Calculated properties

Formula, Symmetry, Case, Method, Remark, Result, experiment
InGaAlN3, P21, -, PBE0@PBE, -, calculated minimum vertical band gap 3.521 eV, -
Al, -, "(1 1 0) face, d_slab = 4.3 Å", GGA-PBEsol, -, work function φ 4.3 eV, "work function = 4.28 eV (fcc, (110) face)"
CrMoN2, P63/mmc, -, revPBE, doubtful: it includes the strain energy of another functional's geometry, ΔHf -0.5 eV/atom, -
CdI2-type FeBr2, P-3m1, "sheet, 4 layers", GGA-PBE, -, magnetic moment 1.3 μ_B/atom, -
monoclinic InGaO3, C2/m, "(100) surface, 6.4 Å film", r²SCAN, -, ionization potential (IP) 7.0 eV, -
ZrRuNiSi2, I-4m2, "neutral Ni vacancy, 25-atom cell, from the pure elements", r²SCAN, -, defect formation energy 2.3 eV, -
Ta3Nb4W, Pmmm, -, r²SCAN, -, ΔHf 0.0 eV/atom, -
GaAl3As2SbP, Pm, "neutral As interstitial, 32-atom cell, from the pure elements", GGA-PBEsol, -, defect formation energy 2.4 eV, -
HfWTe8, P422, -, GGA-PBE, -, a 6.583 Å; c-axis lattice parameter 7.011 Å; theoretical density 7.559 g/cm³; mean nearest-neighbour distance 2.865 Å; shortest interatomic contact 2.854 Å, -
ordered Sc0.75Al0.25N, I4/mmm, "(1 0 0) face, d_slab = 4.4 Å", GGA-PBEsol, -, calculated minimum vertical band gap 0.813 eV, -
LiH, Fm-3m, "Li-site Mn, 1/27 substitution", SevenNet-l3i5 (machine-learned potential), -, ΔE_sub 1.0 eV, -
Mg4Zn3O7, C2/m, "O-site Cl (site 4 of 4), 1/21 substitution", SevenNet-0 (machine-learned potential), -, ΔE_sub 4.1 eV, -
ScInGeSiO7, P1, -, GGA-PBEsol, -, conduction-band effective mass 0.43 m0, -
Sn3Se2Te, P-3m1, "(11-20) surface, 4.4 Å film", r²SCAN, -, surface energy σ 0.1 J m-2, -
Li2TaNbO6, R3, "Nb-site Hf, 1/4 substitution", GGA-PBE, -, net spin magnetic moment per cell 0.995 μ_B; largest single-site spin moment (m_max) 0.109 μ_B, -
TiNbO4, Cmmm, "(0 1 0) face, d_slab = 6.8 Å", PBE+U, -, density of electronic states g(E) within roughly 0.2 eV on either side of the Fermi level 0.637 states/eV per atom, -
4H-Ge, -, "(0001) face, slab thickness 6.7 Å, H-passivated", revPBE, -, conduction band minimum below the vacuum level 3.9 eV, -
ZnSnPAs, Cc, -, GGA-PBE, -, a 8.225 Å; b lattice parameter 8.227 Å; c-axis lattice parameter 7.130 Å; theoretical density 4.885 g/cm³; mean nearest-neighbour distance 2.460 Å; cell angle beta (conventional cell) 125.2 deg, -
Zn3S2Se, Imm2, "(1 0 0) face, d_slab = 3.8 Å", HSE06@PBE, -, conduction band minimum below the vacuum level 2.8 eV, -
ordered Cd0.5Zn0.5S, R3m, "(11-20) face, d_slab = 6.0 Å", GGA-PBE, -, conduction band minimum below the vacuum level 4.0 eV, -
TiRu2Al, P4/mmm, -, GGA-PBEsol, -, a 3.019 Å; c-axis lattice parameter 5.997 Å, -
Al2B4N3P3, Cm, -, GGA-PBEsol, -, cell volume per atom 10 Å³/atom, -
HfZrGeSi3N8, Pm, -, GGA-PBEsol, -, ΔHf -0.9 eV/atom, -
ordered ZnS0.8Se0.2, Imm2, -, Stillinger-Weber (force field), -, cell volume per atom 21 Å³/atom, -